Computed values

ZrRh₃Zn₂ in P3̄m1 by PBEsol -> elastic constant C33 328.5 GPa, elastic constant C44 62.30 GPa, Poisson's ratio (Hill average) 0.340, longitudinal speed of sound in a polycrystal 5.326 km/s, transverse speed of sound in a polycrystal 2.626 km/s, elastic Debye temperature 360.4 K
HfCo2P2 in P-3m1 by PBEsol -> elastic constant C33 301.4 GPa, elastic constant C44 100.5 GPa, Poisson's ratio (Hill average) 0.310, longitudinal speed of sound in a polycrystal 5.936 km/s, transverse speed of sound in a polycrystal 3.112 km/s, elastic Debye temperature 435.4 K
YNi₂CuGa₄ in R3̄m by PBEsol -> elastic constant C33 149.1 GPa, elastic constant C44 49.47 GPa, Poisson's ratio (Hill average) 0.333, longitudinal speed of sound in a polycrystal 4.721 km/s, transverse speed of sound in a polycrystal 2.365 km/s, elastic Debye temperature 320.1 K
ordered Mg₀.₂₅Hg₀.₂₅Zn₀.₅Te in I4̄ by r2SCAN -> elastic constant C33 57.64 GPa, elastic constant C44 25.19 GPa, Poisson's ratio (Hill average) 0.316, longitudinal speed of sound in a polycrystal 3.457 km/s, transverse speed of sound in a polycrystal 1.794 km/s, elastic Debye temperature 189.4 K
Hf₃Ru₂Ni in P4/mmm by PBEsol -> elastic constant C33 275.0 GPa, elastic constant C44 73.20 GPa, Poisson's ratio (Hill average) 0.321, longitudinal speed of sound in a polycrystal 4.682 km/s, transverse speed of sound in a polycrystal 2.406 km/s, elastic Debye temperature 317.0 K
Sr₂RuCoSi₂ in P4̄m2 by PBEsol -> elastic constant C33 21.06 GPa, elastic constant C44 22.43 GPa, Poisson's ratio (Hill average) 0.165, longitudinal speed of sound in a polycrystal 3.963 km/s, transverse speed of sound in a polycrystal 2.510 km/s, elastic Debye temperature 289.4 K
ordered SrNi₂Ge₀.₅Si₀.₅ in P3̄m1 by PBEsol -> elastic constant C33 121.6 GPa, elastic constant C44 17.49 GPa, Poisson's ratio (Hill average) 0.303, longitudinal speed of sound in a polycrystal 4.777 km/s, transverse speed of sound in a polycrystal 2.539 km/s, elastic Debye temperature 320.6 K
LaZnAsN in P6₃mc by PBEsol -> elastic constant C33 71.48 GPa, elastic constant C44 34.35 GPa, Poisson's ratio (Hill average) 0.355, longitudinal speed of sound in a polycrystal 4.152 km/s, transverse speed of sound in a polycrystal 1.966 km/s, elastic Debye temperature 243.5 K